Simulation summary

When the gas-phase reaction MgCp(NH2) → MgCp + NH2 is calculated with ωB97M(2)//PBE0-D3(BJ) (remark: not checked against measurements), the bond dissociation enthalpy (BDE) at 298 K is 341.8 kJ mol⁻¹.
When the gas-phase dissociative ionization e⁻ + WEtF5 → WF5 + C2H5⁺ + 2 e⁻ is calculated with r2SCAN-D4//ωB97X-D3(BJ) (remark: not checked against measurements), the thermodynamic threshold energy at 0 K is 10.35 eV.
When bond cleavage in adsorbed CH3NCH2 yielding CH2NCH2* + H* on the Mo/Si termination of tetragonal MoSi2(110) is calculated with RPBE//rev-vdW-DF2 (remark: not checked against measurements), the reaction energy relative to isolated adsorbed species, without coadsorbate interactions is 0.64 eV.
We ran PBEsol on HSE06 geometries on an O vacancy in monoclinic HfZrO4 (hafnium zirconate) (space group No. 7) (polar orthorhombic phase, Hf and Zr in alternate (001) planes, charge -1, spin 1/2, on the O site with 2 Hf and 2 Zr at a mean 2.19 Å, about C1 symmetry, nucleus: Hf with 6 O at 2.04 to 2.23 Å, 3.39 Å from the atom with the most spin) (remark: hardly checked against measurements for such a metal; the isotropic part lacks core polarization) and found that its ¹⁷⁷Hf Fermi contact hyperfine interaction is 45.1 MHz and its dipolar ¹⁷⁷Hf hyperfine coupling constant T (A∥ = a_iso + 2T) is 4.13 MHz.
When the reaction AlCl3* → AlCl2* + Cl* on Al/Ni-terminated NiAl(110) precovered with 7.5 Cl per nm² (0.94 nm² cell) is calculated with RPBE//rev-vdW-DF2 (remark: the barrier may be too high, as the path starts above the reactants' lowest state; the saddle has no imaginary mode on a rigid slab), the transition-state destabilisation relative to the clean surface, both energies referenced to the gas (positive = less stable) is 2.44 eV.
We ran optB88-vdW//rev-vdW-DF2 on AlI* + * → Al* + I* on Mo(111), with * a surface site (remark: the same calculation in rev-vdW-DF2 missed its lab check; the saddle is mainly another motion than the bond's breaking) and found that its reaction barrier measured from the adsorbed reactant is 0.05 eV and its transition-state level on the energy profile, with the gas-phase reactant as zero is -3.66 eV.
We ran r2SCAN+rVV10 on Gd,F-codoped polar orthorhombic ZrO2 (Pca2₁) with Gd on 3.12% of cation sites and F on 1.56% of anion sites (no applied stress, one SQS realization with cell contents Zr31GdO63F) (remark: not checked against measurements) and found that its ⟨ε∞⟩ is 5.00.
When a Ga atom (neighbours O at 1.82, 1.82, 1.85 and 1.86 Å; nearest metal In at 2.81 Å; 2.46 Å from the defect) at interstitial H (charge 0; as unbonded H; nearest metals Zn at 2.3 Å, Ga at 2.5 Å, Zn at 2.7 Å, Ga at 2.7 Å and In at 2.7 Å) in amorphous multicomponent oxide with In, Ga and Zn cations in a mole ratio of 1:2:1 is calculated with LAK on r2SCAN geometries (remark: a learned potential made the glass; the isotropic part lacks core polarization; this form is never the stable one in HSE06), the isotropic hyperfine coupling a_iso of gallium-69 is -51.7 MHz, the smallest-magnitude principal value of the ⁶⁹Ga hyperfine tensor is -49.6 MHz, the intermediate-magnitude principal component of the gallium-69 hyperfine interaction is -50.9 MHz and the gallium-69 principal hyperfine parameter A of largest magnitude is -54.7 MHz.
We ran ωB97X-D3(BJ) on gaseous GaH2(NiPr2)⁻ (doublet, anion of: (diisopropylamido)dihydridogallium) (remark: the ion is at best metastable) and found that its net Hirshfeld charge on the Ga atom is -0.09 e, its q_Hirshfeld of each terminal H on the central Ga is -0.21 e, its Hirshfeld charge on the diisopropylamido ligand is -0.49 e, its Hirshfeld spin on Ga is 0.72, its Hirshfeld spin population of each monatomic H ligand on the central Ga is 0.06 and its Hirshfeld spin population on the diisopropylamido ligand is 0.15.
When the gas-phase ion-pair formation e⁻ + GeMe3(SiCl3) → GeMe2(SiCl3)⁺ + CH3⁻ + e⁻ is calculated with B2GP-PLYP-D3(BJ)//ωB97X-D3(BJ) (remark: not checked against measurements), the thermodynamic threshold energy at 0 K is 10.19 eV.
When an isolated pair of neutral Fe and Mo atoms (lowest electronic state found, the interaction energy over the bare nuclei's repulsion) is calculated with scalar-relativistic r2SCAN (remark: not checked against measurements), the Coulomb screening function at an internuclear distance of 1.2 Å is 0.00244, the Coulomb screening function at an internuclear distance of 1.3 Å is 0.00141, the Coulomb screening function at an internuclear distance of 1.4 Å is 0.000759, the Coulomb screening function at an internuclear distance of 1.5 Å is 0.000359, the Coulomb screening function at an internuclear distance of 1.6 Å is 0.000134 and the Coulomb screening function at an internuclear distance of 1.8 Å is -2.68e-05.
We ran PBEsol ΔSCF on r2SCAN+rVV10 geometries on a B atom (bonded to 3 Br, and to O of the surface) of intact adsorbed BBr3 on α-cristobalite SiO2(101) surface with 4.9 single silanol groups per nm² (coverage = 0.61/nm2) (remark: its lab check passed, but had no case like this) and found that its B 1s binding energy (referenced to the vacuum level of the adsorbate-free surface, calibrated to one measured line) is 198.49 eV.
We ran B3LYP-D4/C-PCM with no outer waters on the water-solvated [NiCl(OH)(H2O)4] complex (oct., spin mult. 3) and found that its d(Ni–Cl) is 2.419 Å, its length of the Ni–O(H) bond is 1.981 Å and its d(Ni–OH2) is 2.142 Å.
We ran r2SCAN+rVV10 on MoOF4 adsorbed on amorphous MoO3 with 4.1 OH per nm² (a model of molybdenum's native oxide) (1.46 nm² cell) (remark: one patch of a glass that a learned potential made) and found that its change in the surface-normal dipole moment per cell on adsorption, positive if its positive end is on the vacuum side is 0.01 e Å, its ΔE_ZPE of adsorption is 0.03 eV and its adsorption entropy from harmonic vibrational frequencies at 250 °C and 1 bar is -170 J/(mol K).
We ran ωB97M-V//ωB97X-D3(BJ) on the gas-phase dissociation Si(SiH3)3⁺ → Si(SiH3)2⁺ + SiH3 (remark: not checked against measurements) and found that its dissociation energy D_0 is 3.26 eV.
We ran r2SCAN on interstitially incorporated Cd in amorphous SiO2 (q = +2, ensemble mean over amorphous models, lowest-energy site in each) (remark: a learned potential made the glass) and found that its net atomic charge of Cd from Bader analysis is 1.46 e and its total magnetization is 0 μ_B.